First-principles data

Within a mean-field microkinetic model on rev-vdW-DF2 (worse than guessing on published processes), thermal ALD of Mo on Mo(110) from MoO2Cl2, then CH3CH2OH (doses: 10 Pa for 2 s then 100 Pa for 10 s, with 5 s purges) (remark: this model missed its lab check; saturation is unsure, as dense layers rebuild the surface; no growth of Mo, with solid MoO2 favoured; that may be false, as this functional puts deposition too far uphill) is found to have a net Mo GPC at 300 °C of 0.00 atoms/nm² and a net Mo GPC at 400 °C of 0.00 atoms/nm².

Within r2SCAN+rVV10, the reaction O-H* + BCl3 → O-BCl2* + HCl (first ligand exchange) on Si(100)-(2×1) fully terminated by H–Si–Si–OH dimers, all oriented the same way along the row (simulation box cross-sectional area: 1.18 nm2) is found to have a final length of the B-O bond formed in the reaction of 1.32 angstrom.

the gas-phase dissociative ionization e⁻ + GaMe2(StBu) → GaMe(StBu) + CH3⁺ + 2 e⁻ was studied in B2GP-PLYP-D3(BJ)//ωB97X-D3(BJ) (remark: not checked against measurements), where its thermodynamic threshold energy at 0 K equals 12.86 eV.

Within transition-state theory on r2SCAN+rVV10, the reaction Hf(MeCp)2Me(OMe) → C14H19HfO* + H* (by C-H scission; Hf(MeCp)2Me(OMe) = methoxo(methyl)bis(methylcyclopentadienyl)hafnium) at a full inhibitor layer of 3-hexyne (bound by hexyne → C6H9* + ½ H2; 3.2 per nm²) on bare Ru(0001) (1.57 nm² cell, gas at 10 Pa) (remark: not checked against measurements; with estimated vibrations) is found to have an Arrhenius activation energy of the surface reaction starting from the adsorbed state at 250 °C of 1.80 eV, a log10 of the pre-exponential factor for the reaction from the adsorbed state in s⁻¹ at 250 °C of 10.5, a lg(k/s⁻¹) for the reaction starting from the adsorbed state, 250 °C of -6.9 and a log10 of the reactive sticking coefficient at 250 °C of -19.6.

Within transition-state theory on r2SCAN+rVV10, bis(cyclopentadienyl)dimethylhafnium adsorbed on bare C54 TiSi₂(001) surface (1.57 nm² of surface per supercell) (remark: not checked against measurements; a lower, reacted state exists; the slab has a lower form) is found to have an Arrhenius activation energy of molecular desorption at 250 °C of 1.36 eV, a lg(A/s⁻¹) for desorption of the undissociated molecule, T = 250 °C of 17.8, a 150 °C rate constant for desorption as the intact molecule, as log10(k/s⁻¹) of 1.5, a 250 °C rate constant for desorption as the intact molecule, as log10(k/s⁻¹) of 4.7, a 350 °C rate constant for desorption as the intact molecule, as log10(k/s⁻¹) of 6.7 and a 450 °C rate constant for desorption as the intact molecule, as log10(k/s⁻¹) of 8.2.

Within r²SCAN, the 24 In atoms in a-InGaZnO₄ (low density, 5.24 g/cc) (sample 2, generated by quenching, no defect introduced) (remark: not checked against measurements; a learned potential made the glass) is found to have a mean initial-state ΔE_B(In 1s) for the 3 sites with In–O coordination number 4 (zero at the mean of all In sites) of 0.27 eV, a mean initial-state ΔE_B(In 1s) for the 13 sites with In–O coordination number 5 (zero at the mean of all In sites) of 0.00 eV and a mean initial-state ΔE_B(In 1s) for the 7 sites with In–O coordination number 6 (zero at the mean of all In sites) of -0.08 eV.

Intact adsorbed SiMe3Cl on amorphous SiO₂ bearing 4.1 OH groups per square nanometer (coverage 0.69 × 10¹⁴ cm⁻²) was studied in r2SCAN on r2SCAN+rVV10 geometries (remark: one small patch, and a learned potential made the glass; the surface is metastable, as it has a lower form), where its change in vacuum level on adsorption (after minus before) equals -0.01 eV.

interstitial H near the interface of nitrided SiO2 on 4H-SiC(11-20) (3.8 Å from interface 2 in a-SiO₂, bonded to 1 N for q = +1 and to 1 Si for q = -1) was studied in TASK (remark: one site in one model; one charge is only metastable; its depth differs with its charge; the same calculation in HSE06 missed its lab check), where its ε(+1/0) − E_VBM, 4H-SiC equals 3.61 eV.

An Ir_{Si} center in 4H-SiC (4H, hexagonal Si site, charge state +1) was studied in HSE06 (partly with r2SCAN force constants) + T-matrix (remark: not checked against measurements; the defect's scattering is probably a little low; a weak resonance can come from the cell's size; from a small supercell, whose images affect the defect strongly), where its frequency of resonant phonon scattering equals 3.4 THz.

The reaction Si2H6(g) → Si2H5* + H* (dissociative adsorption; Si2H5 goes to the Ge atom and H to the Si atom) at two bonded surface atoms (bare Si and bare Ge) on otherwise H-covered Si(110) (1.25 nm² cell) was studied in HSE06-D3(BJ)//r2SCAN+rVV10 with a ωB97M-V cluster correction (remark: not checked against measurements), where its adsorption energy before reaction (negative if bound) equals -0.54 eV and its reaction energy relative to the separated reactants equals -2.23 eV.

The reaction Hf(NMe2)4 → C8H23HfN4* + H* (by C-H scission; Hf(NMe2)4 = tetrakis(dimethylamido)hafnium) at a full inhibitor layer of 1,3-dimethylimidazol-2-ylidene (bound by IMe → C5H7N2* + ½ H2; 3.4 per nm²) on pristine W(110) (1.48 nm² of surface per supercell) was studied in r2SCAN+rVV10 (remark: not checked against measurements), where its ΔE‡ relative to the separated reactants equals 0.89 eV, its activation energy from the adsorbed state equals 1.64 eV, its ΔE_TS, inhibited minus uninhibited surface, each at its best site equals 4.51 eV and its ΔE_r for forming the adsorbed products from the non-interacting reactants equals 0.17 eV.

a vacancy of O at the head-to-tail 90° domain wall on (011) in polar orthorhombic (Pca21) HfO2 (a twin that exchanges b and c, by the operation (a,c,b), charge 0, defect at (0.25, 0.75, 0.75) of the non-polar parent's cell, 3-fold O site, one defect per 74 Å² of wall) was studied in r2SCAN on r2SCAN+rVV10 geometries (remark: not checked against measurements; the wall slides freely from some places), where its defect binding energy at the domain wall, where positive values favour binding equals 0.260 eV.

Within B3LYP-D4/C-PCM, the second transition state in the aqueous cleavage of the Si-N bond of Si(NH2)-NH at a corner of the cage Si4(NH)6, whose other corners bear H (a cluster model of silicon nitride) by F⁻ (3 further explicit waters, etchant at 1 mol/L, associative path; at this point: H transfer) is found to have a length of the Si–N bond to the leaving group of 1.788 angstrom and an imag. freq. (abs. value) of 1040 cm⁻¹.

An O atom (bonded to 1 In and 2 Ga; 3.58 Å from the defect) at an O vacancy holding one H (charge +1; as H on metal; the missing O was bonded to 2 In and 1 Ga; nearest metals Ga at 1.7 Å, In at 2.1 Å, In at 2.8 Å, Ga at 3.1 Å and Ga at 3.2 Å) in amorphous In-Ga-O with In:Ga = 1:1 was studied in HSE06 on r2SCAN geometries (remark: such values missed their lab check; a learned potential made the glass), where its NQCC C_Q for ¹⁷O equals 4.74 MHz.

Within r2SCAN ΔSCF on r2SCAN+rVV10 geometries, a C atom (in C4H10Al; bonded to 2 H, C and Al; C-C 1.53 Å, C-Al 2.03 Å) of reacted AlEt3 (split into C4H10Al (on Co) and C2H5 (on Co)) on bare Co(0001) surface (coverage 1.19 × 10¹⁴ cm⁻²) (remark: its lab check passed, but had no case like this; other products may be lower) is found to have a BE(C 1s) relative to the Fermi edge with single-line experimental calibration of 283.23 eV.

The reaction Al* + F* + Sn(acac)2(g) → Al(acac)* + SnF(acac)(g) at a top Al atom (originally bonded to 3 F and 3 O) on F-terminated α-Al₂O₃(0001) (10.2 F/nm²) (on a reconstructed surface, cell area 1.37 nm²) was studied in ωB97M-V//r2SCAN+rVV10 (remark: not checked against measurements; the starting site has a lower form; the surface has many rebuilt forms, and lower ones may exist), where its ΔE_uptake of the ligand equals -1.92 eV.

Within PBE0-D3(BJ)//ωB97X-D3(BJ), the gas-phase dissociation SiH(NEt2) → SiH + NEt2 (remark: not checked against measurements) is found to have a BDE at 0 K of 3.89 eV.